Cs₃InP₂ in P-1 by r²SCAN+rVV10 → minimum In–P interatomic distance 2.42 Å, minimum Cs–P interatomic distance 3.38 Å
SrCuIn in P2₁/m by DFT-r2SCAN → closest Cu–Cu contact distance 2.62 Å, minimum Cu–In interatomic distance 2.67 Å, minimum Sr–Cu interatomic distance 2.97 Å
FrReF6 in R-3m by DFT-r2SCAN → minimum Re–F interatomic distance 1.89 Å, minimum Fr–F interatomic distance 3.19 Å
Pd₃AuAs₈ in R-3 by DFT-r2SCAN → closest As–As contact distance 2.43 Å, minimum Pd–As interatomic distance 2.51 Å, minimum Au–As interatomic distance 2.59 Å
ScCoSi₃ in I4mm by DFT-r2SCAN → minimum Co–Si interatomic distance 2.14 Å, minimum Sc–Si interatomic distance 2.85 Å
PuCuPO in P4/nmm by DFT-r2SCAN → minimum Pu–O interatomic distance 2.30 Å, minimum Cu–P interatomic distance 2.36 Å
Y₆In₂CO in Fm-3m by DFT-r2SCAN → minimum Y–C interatomic distance 2.41 Å, minimum Y–O interatomic distance 2.43 Å, minimum Y–In interatomic distance 3.42 Å
RbZnSbBr₆ in P312 by r²SCAN+rVV10 → minimum Zn–Br interatomic distance 2.62 Å, minimum Sb–Br interatomic distance 2.81 Å, minimum Rb–Br interatomic distance 3.36 Å
C₁₅H₁₂AgN₃O₃S in P-1 by r²SCAN+rVV10 → minimum C–H interatomic distance 1.08 Å, minimum O–N interatomic distance 1.24 Å, minimum C–N interatomic distance 1.33 Å, closest C–C contact distance 1.37 Å, minimum C–S interatomic distance 1.74 Å, minimum Ag–N interatomic distance 2.20 Å
Mn3PdPt4 in Cmmm by DFT-r2SCAN → minimum Mn–Pt interatomic distance 2.68 Å, minimum Mn–Pd interatomic distance 2.72 Å
LaRuAl in Pnma by DFT-r2SCAN → minimum Ru–Al interatomic distance 2.60 Å, minimum La–Ru interatomic distance 2.96 Å
FeP₄ in C2/c by DFT-r2SCAN → closest P–P contact distance 2.16 Å, minimum Fe–P interatomic distance 2.18 Å
Ba₃CrNb₂O₉ in P-3m1 by r²SCAN+U → minimum Nb–O interatomic distance 1.99 Å, minimum Cr–O interatomic distance 2.03 Å, minimum Ba–O interatomic distance 2.85 Å
Ce₄Si₂O₇S₃ in I4₁/amd by DFT-r2SCAN → minimum Si–O interatomic distance 1.62 Å, minimum Ce–O interatomic distance 2.41 Å, minimum Ce–S interatomic distance 2.89 Å
Sc₃Au₄Al₂ in C2/m by DFT-r2SCAN → minimum Au–Al interatomic distance 2.50 Å, minimum Sc–Au interatomic distance 2.87 Å
WCoPt₆ in C2/m by DFT-r2SCAN → minimum W–Pt interatomic distance 2.72 Å, closest Pt–Pt contact distance 2.73 Å, minimum Co–Pt interatomic distance 2.76 Å
Ba₈NiAu₃ in C222 by DFT-r2SCAN → minimum Ba–Ni interatomic distance 3.09 Å, minimum Ba–Au interatomic distance 3.26 Å
Sr₈Ag₂Ga in Cm by DFT-r2SCAN → minimum Sr–Ag interatomic distance 3.21 Å, minimum Sr–Ga interatomic distance 3.28 Å
SrNiRhGa2 in I-4m2 by DFT-r2SCAN → minimum Ni–Ga interatomic distance 2.42 Å, minimum Rh–Ga interatomic distance 2.42 Å, minimum Sr–Ga interatomic distance 3.28 Å
CuTe in P-3m1 by r²SCAN+rVV10 → minimum Cu–Te interatomic distance 2.57 Å
Gd3ONTe2 in Pnma by DFT-r2SCAN → minimum Gd–N interatomic distance 2.15 Å, minimum Gd–O interatomic distance 2.23 Å, minimum Gd–Te interatomic distance 3.09 Å
SrCaAgIn in F-43m by DFT-r2SCAN → minimum Ca–Ag interatomic distance 3.36 Å, minimum Sr–Ag interatomic distance 3.36 Å, minimum Sr–In interatomic distance 3.36 Å
NaTlV₂Cl₈ in R-3 by r²SCAN+U+rVV10 → minimum V–Cl interatomic distance 2.22 Å, minimum Na–Cl interatomic distance 2.78 Å, minimum Tl–Cl interatomic distance 3.50 Å
BaPt₂Bi₂ in P2₁/m by r²SCAN+rVV10 → minimum Pt–Bi interatomic distance 2.77 Å, minimum Ba–Pt interatomic distance 3.24 Å